Calculated properties

Crystal & Space group & Method & Shear modulus [GPa] & Elastic modulus (E) [GPa] \\
\hline
OsSi$_{4}$P$_{4}$ & P1 & r2SCAN & 100 & 242 \\